compound, space group, case, functional, remark, result
Sc3ZnO, P63/m, "neutral O vacancy, 30-atom cell, from the pure elements", LDA, doubtful: it includes the strain energy of another functional's geometry, defect formation energy 6.68 eV
Ca₂MnN₃(001) surface, "P1̄, triclinic", thickness t = 5.8 Å, PBEsol+SOC, -, surface energy 1.06 J/m²